Computed values

compound	symmetry	method	remark	ΔH_mix relative to AgBr (F-43m) and AgCl (F-43m) [meV atom⁻¹]
Ag4Br3Cl	P-43m	HSE06+D3(BJ)	doubtful: it includes the strain energy of another functional's geometry	0.856